First-principles data

crystal; space group; system; functional; remark; result
(0001) surface of GaN with hydrogen coverage outside the reaction site and a single scandium atom in the nearest like top-layer position not bonded to that site; -; reaction NH2* + H* → NH3(g) (recombinative desorption) at two neighbouring top atoms (Ga-NH2 and Ga-H), fractional H surface coverage 0.75, slab supercell with 1.05 nm² surface area per side; transition-state theory on rev-vdW-DF2//r2SCAN+rVV10; "r2SCAN+rVV10 missed its lab check on barriers; the products lie above the transition state; the surface rearranged as it relaxed"; "log10 of k in 1/s for the activated step at a temperature of 700 °C 3.1; log10 of k in 1/s for the activated step at a temperature of 900 °C 4.9; log10 of k in 1/s for the activated step at a temperature of 1100 °C 6.2"
Si-I; -; substitutional Cu dopant (Cu_Si), charge -2, spin 1/2, about Cs symmetry, nucleus: Si with 4 Si at 2.36 to 2.37 Å, 5.72 Å from the atom with the most spin, mean of 2 alike; DD-PBE0 on HSE06 geometries; -; Voronoi atomic spin population ρ 0.037 electrons
GaN (wurtzite), Sc content 50% of all cation sites, Sc in alternate (0001) layers only; -; stress-free conditions, Ga24Sc24N48 computational cell, concerted polarization reversal of the whole cell via the layered hexagonal geometry; PBEsol; -; P_sp (half the switching charge along c) 107.1 μC cm⁻²
amorphous indium gallium zinc oxide with an atomic ratio of In:Ga:Zn = 2:2:1; -; Zn atom (bonded to 4 O at 1.89 to 2.16 Å), defect-free, melt-quenched sample 6; HSE06 on r2SCAN geometries; "such values missed their lab check; a learned potential made the glass"; ⁶⁷Zn quadrupole coupling constant (C_Q) 29.8 MHz
monoclinic HfO2; P21/c; Te on O's site, on the O site with 4 Hf neighbours at a mean 2.20 Å, net spin 1 μB at charge +5 and 0 μB at charge +4, in a metastable form at charge +5; HISS; "it has rearranged away from the named sites; one charge is never the lowest (negative U); an unsure charge correction; such values missed their lab check"; "Franck–Condon energy E_FC in final charge state +5, from the ground-state geometry of initial charge state +4 1.01 eV; Huang–Rhys factor on the q = +5 potential energy surface, starting from the q = +4 structure 35; effective vibrational energy ħΩ of the charge +5 state along the +5/+4 configuration coordinate 23 meV; Franck–Condon energy E_FC in final charge state +4, from the ground-state geometry of initial charge state +5 1.25 eV; Huang–Rhys factor on the q = +4 potential energy surface, starting from the q = +5 structure 43; effective vibrational energy ħΩ of the charge +4 state along the +5/+4 configuration coordinate 24 meV"
zincblende AlP; -; Al-site Cu (Cu_Al), defect charge -2, carrier-phonon scattering not included; r2SCAN + T-matrix and Boltzmann transport; "this method missed its lab check on dopants that give free carriers; the defect's scattering is probably a little low"; "lattice thermal conductivity at 300 K for a defect concentration of 1 × 10¹⁷ cm⁻³ 106 W m⁻¹ K⁻¹; κ_ph (T = 300 K, n_def = 1 × 10¹⁸ cm⁻³) 104 W m⁻¹ K⁻¹; phonon contribution to the thermal conductivity at 300 K with 1 × 10¹⁹ defects per cm³ 89.8 W m⁻¹ K⁻¹; κ_latt(300 K) at a defect concentration of 1×10²⁰ cm⁻³ 50.5 W m⁻¹ K⁻¹; lattice thermal conductivity at 300 K for a defect concentration of 1 × 10²¹ cm⁻³ 20.0 W m⁻¹ K⁻¹"
the gas-phase oxidative addition Co(CO)2(NO) + HCl → CoHCl(CO)2(NO); -; -; ωB97X-D3(BJ); "spin-contaminated; the path may end in a higher isomer of the product"; "ΔS of reaction at 1 bar and 298 K -145.7 J/(mol K); zero-point energy difference (products minus reactants) 8.7 kJ/mol"
Sn in the Σ = 5 (210) symmetric tilt boundary of fcc Rh, tilt axis [001]; -; substitutional at Rh site, 6.19 solute atoms/nm²; r²SCAN; -; "minimum Sn-Rh distance 2.81 angstrom; net Bader charge of the Sn solute atom 0.73 e; segregation-induced normal expansion of the grain boundary, relative to the undecorated boundary 0.29 angstrom"
*CH2CH → *CH2C + *H over Pt(111); -; -; r2SCAN+rVV10//rev-vdW-DF2; not checked against measurements; reaction energy with each species adsorbed separately -0.42 eV
β-Si3N4(0001) terminated with 6.0 NH2/nm² and 6.0 NH/nm²; -; "etch step (*N)SiF3 + PF5(g) → *N(PF4) + SiF4(g) (PF5 breaking the last Si-N back bond; once the site has reacted with 2 HF; the site also has a dative bond), surface area of 1.50 nm² per cell"; RPBE//r2SCAN+rVV10; "not checked against measurements; the reference surface relaxed to a lower form"; initial-state adsorption energy E_ads (negative values indicate binding) 0.25 eV
isolated Si⁰–Cd⁰ atom pair; -; zero of energy at infinitely separated atoms, lowest electronic state obtained; scalar-relativistic CCSD(T); not checked against measurements; "interaction energy ΔE_int at 1.8 Å 3.450 eV; interaction energy ΔE_int at 2 Å 0.964 eV; interaction energy ΔE_int at 2.2 Å -0.134 eV; interaction energy ΔE_int at 2.4 Å -0.534 eV"
BaPdGe3; I4mm; after r2SCAN structural relaxation; r2SCAN + Boltzmann transport with a constant relaxation time; "this method missed its lab check on Hall coefficients for a constant mean free path; the mean Hall coefficient's sign depends on the scattering that is assumed"; "initial slope dρ_H/dB of the ordinary Hall resistivity for B ∥ a at 295 K (negative if electron-like) 2.09 ×10⁻¹⁰ m³/C; 295 K low-field ordinary Hall coefficient (B along c, electrons negative, holes positive) 2.89 ×10⁻¹⁰ m³/C; low-field ordinary Hall constant at 295 K, averaged over field directions (positive if hole-like) 2.35 ×10⁻¹⁰ m³/C"
amorphous InGaZnO4 generated with a cooling rate of 270 K/ps; -; "O atom (bonded to 2 In, 1 Ga and 1 Zn; 3.44 Å from the defect) at interstitial H (charge -1; as a hydroxyl; nearest metals Zn at 2.3 Å, In at 2.5 Å, In at 2.6 Å, In at 2.7 Å and In at 2.9 Å)"; LAK on r2SCAN geometries; "such values missed their lab check; a learned potential made the glass; metals trap two of the electrons, and in HSE06 such forms are almost never as stable as charge +1"; ¹⁷O quadrupole coupling C_Q (eQV_zz/h) 4.69 MHz
amorphous Ta2O5 with 4.7×10¹⁴ OH/cm²; -; "reaction EtOH → OEt* + H* (by O-H scission; EtOH = ethanol), A = 1.27 nm² per cell"; r2SCAN+rVV10; "not checked against measurements; one patch of a glass that a learned potential made; the slab has a lower form"; energy of the adsorbed products relative to the separated reactants -1.06 eV
tetragonal MgF2; -; C interstitial (C_i); r2SCAN with HSE06 band edges; "a lower state may be missing; the guest may have taken a host atom's site; a further charge may be stable"; lowest stable charge state -3 e
amorphous In2O3 (a-In2O3); -; "In atom (bonded to 6 O and 1 H; to 6 O without the defect; 2.03 Å from the defect) at interstitial H (charge -1; as H on metal; nearest metals In at 1.9 Å, In at 2.0 Å, In at 2.9 Å, In at 3.0 Å and In at 3.2 Å)"; HSE06 on r2SCAN geometries; "such values missed their lab check, which had only other elements; a learned potential made the glass; usually not the lowest form at this charge; the sign means little, as η is near 1"; quadrupole coupling constant C_Q of ¹¹⁵In -116 MHz
the reaction CoSi(s) + SiH4(g) → CoSi2(s) + 2 H2(g); -; -; rev-vdW-DF2; not checked against measurements; "ZPE-uncorrected reaction energy (electronic energies only) -0.40 eV; Gibbs reaction energy at 200 °C, all gases at 1 bar each -0.92 eV; Gibbs reaction energy at 300 °C, all gases at 1 bar each -1.02 eV; Gibbs reaction energy at 400 °C, all gases at 1 bar each -1.12 eV"
molybdenite (MoS2); P63/mmc; Mo-site W (W_Mo), 2H polytype, at the measured lattice, charge 0, atom: S with 1 W at 2.40 Å and 2 Mo at 2.41 Å, 2.4 Å from the defect; HSE06 ΔSCF on r2SCAN geometries; such values missed their lab check, which had only other elements; S 2p core-level binding energy shift from the defect-free crystal 0.06 eV
rock-salt YSb; Fm-3m; r2SCAN structure; PBEsol; without dispersion, so weakly bound layers or chains may lie too far apart; product of bulk resistivity and electron mean free path, ρ₀λ, for constant mean free path 55.5 ×10⁻¹⁶ Ω m²
amorphous indium gallium zinc oxide with an atomic ratio of In:Ga:Zn = 1:3:2; -; "O atom (of a hydroxyl; neighbours Zn at 2.13 Å (which has 4 O), In at 2.24 Å (5 O), In at 2.31 Å (5 O); H at 0.974 Å; 0.97 Å from the defect) at interstitial H (charge -1; as a hydroxyl; nearest metals Zn at 2.6 Å, In at 2.6 Å, In at 2.7 Å, Ga at 3.0 Å and Ga at 3.1 Å)"; r²SCAN; "not checked against measurements; a learned potential made the glass; metals trap two of the electrons, and in HSE06 such forms are almost never as stable as charge +1; without the cell's charged background, about 0.2 eV higher per unit of positive charge; with the core hole its sign may differ"; "O 1s binding energy shift in the initial-state approximation, relative to the O mean in the pristine film 0.70 eV; initial-state chemical shift of the O 1s XPS binding energy from the same atom's defect-free value 0.32 eV"
H2S adsorbed on bare Ru(0001); -; coverage 0.99 per nm², intact; vdW-DF2; at best metastable, as a reacted form is lower in r2SCAN+rVV10; d_min(S_ads-Ru_surf) 2.48 angstrom
amorphous TiO2 with 4.1 OH per nm²; -; "reaction Ru(tmm)(CO)3 → Ru(tmm)(CO)2* + CO (Ru(tmm)(CO)3 = tricarbonyl(trimethylenemethane)ruthenium) at a full inhibitor layer of 3-hexyne (bound by hexyne + H* → C6H11*; 2.7 per nm²), less one molecule per cell,, 1.46 nm² cell"; HSE06-D3(BJ)//r2SCAN+rVV10; "not checked against measurements; an unconfirmed saddle; one patch of a glass that a learned potential made"; "E_TS − E(separated reactants) 0.97 eV; ΔE‡ (from the adsorbed state) 1.71 eV; inhibitor-induced shift in transition-state energy (inhibited minus uninhibited surface, each at its best site) 0.17 eV"
interstitial H near a-SiO2 on a-InGaZnO4, model 2; -; amorphous SiO2 layer, 0.4 Å away from interface 2, bonded to 1 oxygen when the charge is +1 and to 1 zinc when it is -1; r²SCAN; "one site in one model; one charge is only metastable; the H stays a proton, with its electrons on the stack's own atoms; its depth differs with its charge; the same calculation in HSE06 missed its lab check"; defect level (+1/0) above E_V of a-InGaZnO4 3.54 eV
wurtzite AlN; P63mc; N-site Si (Si_N), charge +2, spin 3/2, about C3v symmetry, nucleus: Al with 3 N at 1.84 Å and 1 Si at 2.39 Å, 2.39 Å from the atom with the most spin, mean of 3 alike; DD-PBE0 on HSE06 geometries; -; "quadrupole coupling constant C_Q(²⁷Al) 16.4 MHz; Voronoi atomic spin population ρ 0.162 electrons"
clean NiAl(110); -; "C atom (bonded to 2 H, N and C; one of 2 alike) of intact adsorbed HNEt2, adsorbed at an areal density of 1.08/nm²"; r2SCAN ΔSCF on r2SCAN+rVV10 geometries; "its lab check passed, but had no case like this; the hole is probably overscreened in this small cell"; C 1s BE (vs. E_F, one-point calibration to experiment) 286.01 eV
amorphous indium gallium zinc oxide with an atomic ratio of In:Ga:Zn = 2:3:1; -; "Ga atom (with a share of the trapped electrons; neighbours O at 1.88, 1.98 and 2.01 Å; nearest metal In at 2.75 Å; 2.5 Å from the defect) at interstitial H (charge -1; as a hydroxyl; nearest metals Ga at 2.5 Å, Ga at 2.7 Å, In at 2.8 Å, In at 3.0 Å and Ga at 3.2 Å)"; r²SCAN; "a learned potential made the glass; it may ionize in a larger cell; metals trap two of the electrons, and in HSE06 such forms are almost never as stable as charge +1"; n_s(defect) − n_s(no defect) within the same atom's sphere 0.17
a-In-Ga-O (cation ratio In:Ga = 3:1); -; "In atom (bonded to 5 O; to 6 O without the defect; 3.50 Å from the defect) at interstitial H (charge -1; as H on metal; nearest metals In at 1.8 Å, In at 2.0 Å, Ga at 2.4 Å, In at 2.9 Å and In at 3.5 Å)"; r²SCAN; "not checked against measurements; a learned potential made the glass; usually not the lowest form at this charge; includes a lasting rearrangement of the glass; without the cell's charged background, about 0.2 eV higher per unit of positive charge; with the core hole its sign may differ"; "In 1s binding energy shift in the initial-state approximation, relative to the In mean in the pristine film -0.36 eV; initial-state chemical shift of the In 1s XPS binding energy from the same atom's defect-free value -0.05 eV"
amorphous indium gallium zinc oxide with an atomic ratio of In:Ga:Zn = 10:1:1; -; "Zn atom (bonded to 5 O; 2.34 Å from the defect) at an O vacancy holding two H (charge +2; as one H on metal and a hydroxyl; the missing O was bonded to 2 In, 1 Ga and 1 Zn; nearest metals In at 2.1 Å, Zn at 2.2 Å, In at 2.2 Å, Ga at 2.4 Å and Ga at 3.7 Å)"; r²SCAN; "not checked against measurements; a learned potential made the glass; without the cell's charged background, about 0.2 eV higher per unit of positive charge; with the core hole its sign may differ"; "Zn 1s binding energy shift in the initial-state approximation, relative to the Zn mean in the pristine film -0.35 eV; initial-state chemical shift of the Zn 1s XPS binding energy from the same atom's defect-free value 0.14 eV"
the aqueous cleavage of the Si-Si bond of Si(SiH3)(OH)2-SiH3 (a cluster model of silicon) by HF2⁻; -; 3 further explicit waters, etchant at 1 mol/L, associative path; ωB97M-V/SMD//B3LYP-D4; "this method missed its lab check; in ωB97M-V/SMD it lies below a neighboring minimum, so is no barrier from that side"; G(TS3, H transfer) − G(isolated reactants) at 25 °C 34.7 kJ/mol
the reaction CH3I* → CH3* + I* on Al/Sc-terminated Al3Sc(111); -; -; rev-vdW-DF2; -; "C-I bond length in the transition state (breaking bond) 2.83 angstrom; absolute value of the transition-state imaginary frequency, frozen slab 298 1/cm; net adsorbate charge at the transition state from Bader analysis -0.57 e; zero-point energy correction to the forward activation energy -0.08 eV"
metal-insulator-metal stack of amorphous HfO2 and amorphous SiO2 with TiN(001) electrodes (oxygen excess of 1.7 nm⁻²); -; "O atom (bonded to 2 Hf at 1.97 to 2.01 Å and 1 Ti at 2.04 Å; 2.0 Å into the amorphous HfO2 from the electrode's outer plane) in a stack"; LAK ΔSCF on r2SCAN geometries; "atoms' shifts narrowly missed their lab check; one small model of the interface; the oxide's binding energies are probably too high"; O 1s BE (vs. E_F, calibrated to one measured line) 530.86 eV
oxygen-deficient Al-doped rutile TiO2 (2 Ti-site Al and 1 O vacancy in 8 f.u.); -; min-energy config. found, (101) film, 50% of full strain to SnO2 lattice, SG P1, ideal rutile axes; LDA; not checked against measurements; "unit cell parameter a 4.589 angstrom; b lattice parameter 4.615 angstrom; c-axis lattice constant 2.909 angstrom; cell volume divided by the number of formula units 30.77 Å3; maximum deviation of the cell angles from 90° 2.1 °"